Computed values

[DFT-r2SCAN] Mo₃Al intermetallic (Pm3̄n), point defect Co_Mo, Δμi ≤ 0 and vacancy E_f ≥ 0 as the only bounds on the rich limits, no limits from other compounds (remark: not checked against measurements): solution energy (Mo-rich, Co from bulk Co) = 1.24 eV, solution energy (Al-rich, Co from bulk Co) = 0.90 eV
[PBEsol on r²SCAN geometries] Ti3SiC2 (P63/mmc), Sc on Ti's site, the lowest of the inequivalent sites (remark: not checked against measurements): solution energy (against bulk Sc and bulk Ti) = 0.67 eV
[rev-vdW-DF2 on r²SCAN+rVV10 geometries] glassy Al₃O₃N, one Ne atom, lowest-energy solute site in one amorphous cell, centred 2.51 Å from the nearest atom of the solute-free host, minimum solute–host separation r(Ne–O) = 2.61 Å (remark: not checked against measurements; a learned potential made the glass): solution energy (from the free gas, negative if bound) = 0.29 eV
[PBEsol on r²SCAN geometries] additional aluminum atom in the amorphous Ge₂As₃Se₅ matrix, q = +1, midgap Fermi level, mean over the most stable site in each supercell (remark: not checked against measurements; a learned potential made the glass; the guest binds to a flaw of the glass in some cells): solution energy (against bulk Al) = -1.14 eV, solution energy (against a free Al atom) = -4.95 eV
[r²SCAN+rVV10 on r²SCAN geometries] Sn interstitial in a-SiBCN with 8% H, q = +4, midgap Fermi level, mean over the most stable site in each supercell (remark: not checked against measurements; the glass is a bond-switching model; the guest binds to a flaw of the glass in some cells; the glass settled further in some cells): solution energy (against bulk Sn) = 4.97 eV, solution energy (against a free Sn atom) = 1.58 eV
[PBEsol on r²SCAN geometries] molybdenum monocarbide (P6̄m2), point defect Ni_Mo, Δμi ≤ 0 and vacancy E_f ≥ 0 as the only bounds on the rich limits, no limits from other compounds (remark: not checked against measurements): solution energy (Mo-rich, Ni from bulk Ni) = 3.05 eV, solution energy (C-rich, Ni from bulk Ni) = 2.60 eV
[PBEsol on rescaled r²SCAN geometries] RuTi intermetallic (Pm3̄m), chlorine trapped by the ruthenium vacancy, Cl adjacent to 4 Ti and 1 Ru, including the cost of creating the vacancy, HCl as Cl source with H₂ as by-product, elemental reservoir for the removed Ru (remark: not checked against measurements): solution energy (without zero-point energy) = 3.80 eV, solution energy (with zero-point energy from r2SCAN) = 3.80 eV
[PBEsol on rescaled r²SCAN geometries] silver (Fm3̄m), Cl bound to a monovacancy, Cl adjacent to 12 Ag, relative to the vacancy-free host and Cl₂ gas (remark: not checked against measurements): solution energy (without zero-point energy) = 0.13 eV, solution energy (with zero-point energy from r2SCAN) = 0.13 eV